Calculated properties

compound, theory, remark, substitutional Sn energy relative to the most stable Sn site there [eV], ΔE(Sn_Ru–V_Ru) vs. the lowest-energy Sn configuration there [eV]
Sn diffusion along the (11-21)[1-100] symmetric tilt grain boundary in hcp Ru, RPBE, the same calculation in r2SCAN missed its lab check, 0.00, 1.20